a slab model of the orthorhombic Pca21 Hf0.5Zr0.5O2 (101) surface (free-standing, 10 cation layers) (polar axis: c, ordering: alternate Hf and Zr planes, adsorbates: none) was studied in r2SCAN+rVV10 (remark: this method missed its lab check), where its relaxation of the metal-layer spacing d_7,8 compared with the bulk crystal (first layer on the positive side of the polarization) equals 3.0 %, its relaxation of the metal-layer spacing d_8,9 compared with the bulk crystal (first layer on the positive side of the polarization) equals 6.4 % and its relaxation of the metal-layer spacing d_9,10 compared with the bulk crystal (first layer on the positive side of the polarization) equals -11.7 %.
The reaction O-H* + Ru(tmm)(CO)3 → O-Ru(CO)3(tmm·H)* (Ru(tmm)(CO)3 = tricarbonyl(trimethylenemethane)ruthenium) at a full inhibitor layer of aniline (bound by aniline + OH* → C6H6N* + H2O; 2.7 per nm²) on OH-terminated amorphous TiO2 (4.1 OH nm⁻²) (1.46 nm² surface unit cell, gas-phase pressure of 10 Pa) was studied in transition-state theory on HSE06-D3(BJ)//r2SCAN+rVV10 (remark: not checked against measurements; an unconfirmed saddle; one patch of a glass that a learned potential made; other bonds change too; with estimated vibrations), where its base-10 logarithm of the per-site net rate in s⁻¹ at 150 °C, assuming no competing reactions equals -9.8, its base-10 logarithm of the per-site net rate in s⁻¹ at 250 °C, assuming no competing reactions equals -8.1 and its base-10 logarithm of the per-site net rate in s⁻¹ at 350 °C, assuming no competing reactions equals -7.0.
Within rev-vdW-DF2, the reaction Ru(Cp)* → Ru(cyclo[CCHCHCHCH])* + H* on Ru(0001) precovered with 3.9 O per nm² (1.02 nm² cell) is found to have a C-H separation at the saddle point for the dissociating bond of 1.57 Å, an absolute value of the transition-state imaginary frequency, frozen slab of 755 cm⁻¹, a net QTAIM charge on the adsorbate in the transition state of -0.02 e and a ZPE difference between transition state and initial state of -0.17 eV.
an isolated system of one neutral iron atom and one neutral nickel atom (lowest-energy state found, separate α and β spatial orbitals) was studied in scalar-relativistic Hartree-Fock (remark: unlike r2SCAN's), where its number of spin-up minus spin-down electrons with the atoms 1.8 Å apart equals 6 and its number of spin-up minus spin-down electrons with the atoms 2 Å apart equals 6.
the aqueous cleavage of the Si-O bond of Si(OSiH3)(OH)2-OSiH3 (a cluster model of SiO2) by water (helped by NH4⁺) (with 3 extra explicit water molecules and 1 M etchant, via an associative route) was studied in ωB97M-V/SMD//B3LYP-D4 (remark: this method missed its lab check), where its G_rel of the reactant complex (RC) at 25 °C, with the infinitely separated reactants set to zero equals 19.2 kJ mol⁻¹, its ΔG(INT1, adduct) at 25 °C relative to separated reactants equals 65.1 kJ mol⁻¹, its Gibbs energy ΔG of transition state 2 (transfer of hydrogen) relative to the infinitely separated reactants at 25 °C equals 92.7 kJ mol⁻¹, its relative free energy at 25 °C of the adduct formed as the second intermediate, with the sum of the isolated reactants set to zero equals 91.1 kJ mol⁻¹, its relative free energy ΔG of the adduct INT3 at 25 °C with the separated reactants as reference equals 75.1 kJ mol⁻¹ and its fourth transition-state free energy with respect to infinitely separated reactants (silicon–oxygen bond cleavage, 25 °C) equals 78.0 kJ mol⁻¹.
Within r2SCAN meta-GGA, the I2 stacking fault on (0001) in a random wurtzite Al0.5In0.5N alloy (no solute enrichment or depletion) (remark: one plane may not have kept its fault) is found to have a dilation normal to the fault plane of 0.031 Å.
Within CCSD(T)//ωB97X-D3(BJ), the gas-phase dissociative ionization e⁻ + YCl2(NHMe) → YCl2⁺ + NHMe + 2 e⁻ (remark: not checked against measurements) is found to have a thermochemical onset at 0 K of 10.71 eV.
A Si atom (in C6H15O3Si; bonded to 3 O, and to O of the surface) of reacted Si(OEt)4 (split into C6H15O3Si (on O and Zn) and C2H5O (on Zn)) on bare amorphous InGaZnO4 (coverage 0.86 per nm²) was studied in HSE06 ΔSCF on r2SCAN+rVV10 geometries (remark: its lab check passed, but had no case like this; one small patch, and a learned potential made the glass; other products may be lower), where its BE(Si 2p3/2) relative to E_vac of the surface prior to adsorption (single-line experimental calibration) equals 108.34 eV.